Calculated properties

CaYb2O4 (Pnma) by DFT-r2SCAN => energy of formation -3.4 eV/atom
AgMn2SnCl8 (P2/m) by r²SCAN+U => energy of formation -1.2 eV/atom
Sc5ZrPd4 (P4/mmm) by DFT-r2SCAN => energy of formation -0.7 eV/atom
Tl3In2Br6 (C2/m) by r²SCAN+rVV10 => energy of formation -0.9 eV/atom
Ti8Sn2Sb (C2/m) by DFT-r2SCAN => energy of formation -0.4 eV/atom
Sc4Mg3 (I4/mmm) by DFT-r2SCAN => energy of formation 0.0 eV/atom
(H3O)Br·H2O (P21/c) by r²SCAN+rVV10 => energy of formation -0.9 eV/atom
CsAg3Br6 (P1) by r²SCAN+rVV10 => energy of formation -0.7 eV/atom
SrAg2MnCl6 (R-3) by r²SCAN+U+rVV10 => energy of formation -1.5 eV/atom
Ba2CaCuMo2F14 (C2/c) by r²SCAN+U => energy of formation -3.3 eV/atom
Cr2MnRuN (Amm2) by DFT-r2SCAN => energy of formation -0.2 eV/atom
Ti5Ga4 (P63/mcm) by DFT-r2SCAN => energy of formation -0.5 eV/atom
Zr2CuZn (P4/mmm) by DFT-r2SCAN => energy of formation -0.2 eV/atom
LaPtAgSn2 (P4/nmm) by DFT-r2SCAN => energy of formation -0.8 eV/atom
Na3Co5O10 (Cm) by r²SCAN+U => energy of formation -1.4 eV/atom
TiNi4Ge (C2/m) by DFT-r2SCAN => energy of formation -0.3 eV/atom
Sr10CuFe4O20 (I4/m) by r²SCAN+U => energy of formation -2.4 eV/atom
Ni2MnS6 (C2/m) by r²SCAN+rVV10 => energy of formation -0.5 eV/atom
Cr3PdPt12 (P4/mmm) by DFT-r2SCAN => energy of formation -0.3 eV/atom
V6FeRu5 (Immm) by DFT-r2SCAN => energy of formation -0.3 eV/atom
ZrRhGa (P-62m) by DFT-r2SCAN => energy of formation -0.9 eV/atom
Cs3Co2Br8 (R-3m) by r²SCAN+U+rVV10 => energy of formation -1.2 eV/atom
Ni4PdAu (F-43m) by DFT-r2SCAN => energy of formation 0.1 eV/atom
C16H13N3O5 (P21) by r²SCAN+rVV10 => energy of formation 0.0 eV/atom